First-principles data

At the HSE06-D3(BJ)//r2SCAN+rVV10 level, the etch step (*Ge)GeCl3 → *GeCl + GeCl2(g) (GeCl2 leaving; once the site has reacted with 2 HCl) on Ge(111), with one H on each top Ge atom (1.25 nm² cell) (remark: r2SCAN+rVV10 missed its lab check on barriers) shows a reaction barrier height of 1.02 eV and a max(E_later − E_earlier) over all pairs of states on the reaction pathway, desorption included of 1.09 eV.

According to RPBE//r2SCAN+rVV10, the etch step (*O)2SiF2 + Cl2(g) → (*O)SiClF2 + *OCl (Cl2 breaking the Si-O back bond) on low quartz SiO2(0001) with 9.7 F per square nanometre (1.44 nm² supercell) (remark: r2SCAN+rVV10 missed its lab check on barriers; a lower path may exist) has an intrinsic barrier from the adsorbed state of 2.75 eV, a transition state energy with respect to the separated reactants of 2.89 eV, an Eb,rev of 0.29 eV and an effective barrier, defined as the largest rise from any state to a later state of 2.89 eV.